Calculated properties

CuGa2O4 in Pmma by r²SCAN+U → average volume per atom 10.3 A^3/atom
B2 TcTi by r2SCAN → density 8.20 g/cm3, E_coh 6.00 eV atom⁻¹, density of states at the Fermi energy 0.791 per eV per atom
HfO6Sn2 in Pmn21 by r²SCAN+rVV10 → computed electronic band gap 2.08 eV
FeGeS2 in P-4 by r²SCAN+rVV10 → average volume per atom 20.5 A^3/atom